Calculated properties

## Bi3SbS4F4 (#6)
PET-MAD-S 1.6+D3(BJ) (machine-learned potential) results
remark: doubtful: the cell and its end members may not have kept one structure
energy of mixing ΔE_mix (reference states: BiSF and SbSF, both in space group Pnma): 2.175 meV atom⁻¹

## chalcopyrite zinc silicon nitride
PET-MAD-S 1.6+D3(BJ) (machine-learned potential) results
lowest zone-centre optic mode frequency (negative when imaginary): 187.9 cm-1
mean κ_lat (T = 300 K): 54.66 W/(m·K)
phonon thermal conductivity perpendicular to the c-axis at 300 K: 53.85 W/(m·K)
lattice thermal conductivity κL along c at 300 K: 56.28 W/(m·K)
isotopically pure lattice thermal conductivity κ_pure at 300 K, averaged over x, y and z: 58.20 W/(m·K)

## Ti3NbN4 (#221)
GAM results
near-Fermi-level density of states (DOS, window half-width ≈ 0.2 eV): 0.470 states/eV per atom
Hill shear modulus: 165.8 GPa
Hill-averaged Young's modulus: 411.1 GPa
single-crystal elastic constant C11: 582.7 GPa
single-crystal elastic constant C12: 103.1 GPa
single-crystal elastic constant C44: 129.1 GPa

## TiTaNi2Al4 (#25)
PET-OMat-S (machine-learned potential) results
Hill shear modulus: 43.00 GPa
Hill-averaged Young's modulus: 115.9 GPa
polycrystalline Poisson's ratio ν (Hill average): 0.348
longitudinal wave velocity of the polycrystalline aggregate: 5.360 km/s
polycrystalline transverse sound velocity: 2.588 km/s
elastic Debye temperature θD: 353.7 K

## Ag2HgGeSe2Te2 (#42), [100] axis strained uniaxially by +3%
LDA results
energy difference ΔE with respect to the unstrained lattice: 2.701 meV atom⁻¹
σ_uniaxial (tensile > 0): 1.016 GPa

## NaIrSe2 (#160)
MGGAC results
conduction-band effective mass: 0.35 mₑ

## NaCd2AlS4 (#121)
DD-RSH-CAM results
calculated band gap: 3.8 eV

## CaSr3S4 (#123)
PET-OMat-S (machine-learned potential) results
Hill shear modulus: 33.39 GPa
Hill-averaged Young's modulus: 81.95 GPa
single-crystal elastic constant C11: 92.08 GPa
single-crystal elastic constant C12: 37.34 GPa
single-crystal elastic constant C13: 20.25 GPa
single-crystal elastic constant C33: 110.5 GPa